DFT results

Task: estimate the r²SCAN result for the recoil ejection of Co from the surface of bare Co(0001) surface (Co recoil launched 25° from the outward surface normal at a random unobstructed azimuth, the Co being outermost with 9 Co-Co bonds to the surface, 0.63 nm² simulation cell, 0 K).
Answer: average Co–Co bond distance to the substrate before the kick 2.44 Å, q(Co) of the kicked atom (Bader partitioning, before recoil) -0.02 e and average QTAIM charge of the Co atoms directly bonded to it before the impulse -0.01 e